Compound & Space group & System & Method & Remark & Result & observed \\
\hline
InK$_{4}$Br$_{5}$ & I4/m & - & SCAN & doubtful: it includes the strain energy of another functional's geometry & ΔH$_{f}$ -1.82 eV per atom & - \\
CuLa$_{2}$ & P$\bar{3}$m1 & - & DFT (PBEsol) & - & polycrystalline transverse sound velocity 1.360 km/s; Debye temperature Θ$_{D}$ from the average sound velocity 149.4 K & - \\
BiFeO$_{3}$ (BFO) & R$\bar{3}$c & - & BEEF-vdW & - & ΔH$_{f}$ -1.18 eV per atom & - \\
ScAsO3 & R3m & - & DFT (PBEsol) & - & static dielectric constant ε$_{0}$ 10.0 & - \\
Al$_{3}$NiIr$_{2}$Ti$_{3}$ & P$\bar{6}$2m & (0001) in-plane biaxial strain of +3% & DFT (PBEsol) & - & lowest Γ-point phonon frequency excluding acoustic modes (imaginary reported as negative) 85.71 cm-1 & - \\
In$_{2}$Pt$_{2}$CdMg & P$\bar{4}$m2 & - & r2SCAN meta-GGA & - & cell length a 4.504 Å; c lattice constant 6.323 Å; theoretical density 9.794 g/cm3; mean nearest-neighbor separation 2.744 Å; minimum first-shell coordination distance d$_{min}$ of Cd 2.773 Å; largest Cd–ligand distance in the first coordination shell 2.773 Å & - \\
Ti4NbCo & P4/mmm & - & HSE06 hybrid DFT & - & ΔH$_{f}$ -0.10 eV per atom & - \\
Fr$_2$AgBiBr$_3$Cl$_3$ & Fmm2, #42 & - & DFT (PBEsol) & - & electron effective mass 0.32 m0 & - \\
LaNiSiN & P4/nmm & - & BEEF-vdW & - & density of states within about 0.2 eV of the Fermi energy 0.487 states/eV per atom & - \\
ZnNiGe & Pmmm & - & DFT-LDA & - & density of states within about 0.2 eV of the Fermi energy 0.446 states/eV per atom; average v$_{F}$ 6.862 10⁵ m/s & - \\
Pt$_{3}$TeS$_{3}$Se$_{2}$ & P3m1 & - & HSE06+D3(BJ) & - & calculated bandgap 0.00 eV & - \\
Pb$_{3}$Ca$_{2}$BaS$_{6}$ & C2/m & - & PET-MAD-S 1.6+D3(BJ) (machine-learned potential) & - & polycrystalline transverse sound velocity 2.420 km/s; Debye temperature Θ$_{D}$ from the average sound velocity 269.1 K & - \\
RhTiAs & F$\bar{4}$3m & - & HLE17 & - & harmonic average of the effective mass of holes over crystal directions 0.657 m0 & - \\
Rb$_{2}$TiBr$_{6}$ (rubidium hexabromotitanate(IV)) & Fm$\bar{3}$m & - & DFT (PBEsol) & - & ΔH$_{f}$ -1.64 eV per atom & formation enthalpy -1517 kJ/mol \\
CuNiTe & F$\bar{4}$3m & - & HSE06 hybrid DFT & - & lowest Γ-point phonon frequency excluding acoustic modes (imaginary reported as negative) 115.6 cm-1 & - \\
double perovskite BiErBa$_{2}$O$_{6}$ & - & - & WC & - & calculated bandgap 0.00 eV & - \\
LaY3Pd4O10 & Pm & -2.4% biaxial strain in the (001) plane & DFT (PBEsol) & - & cell volume per atom 12.3 Å^3/atom & - \\
Y$_{3}$SbTe$_{2}$ & Immm & - & vdW-DF-cx & doubtful: it includes the strain energy of another functional's geometry & ΔH$_{f}$ -1.36 eV per atom & - \\
TlRb$_{4}$F$_{5}$ & I4 & - & r²SCAN+D4 & - & static dielectric constant ε$_{0}$ 10.1 & - \\
AlCuTi & Immm & lattice parameters set to TiAuAl values & AM05 & - & density of states within about 0.2 eV of the Fermi energy 0.942 states/eV per atom & - \\
Zn$_{4}$S$_{2}$SeTe & I$\bar{4}$2m & - & MACE-MPA-0 (machine-learned potential) & - & cell volume per atom 23.4 Å^3/atom & - \\
PtRh & R$\bar{3}$m & - & HISS & - & density of states within about 0.2 eV of the Fermi energy 1.044 states/eV per atom; average v$_{F}$ 5.901 10⁵ m/s & - \\
NiTaSi & F$\bar{4}$3m & (001) in-plane biaxial strain of -1% & HISS & - & cell volume per atom 14.5 Å^3/atom & - \\
Bi$_{2}$Na$_{2}$O$_{2}$SSe & P4mm & uniaxial strain ∥ [001]: +1.5%, transverse dimensions constant & r²SCAN+D4 & without LO-TO splitting & highest phonon wavenumber at q = 0 (without LO–TO splitting) 450 cm-1 & - \\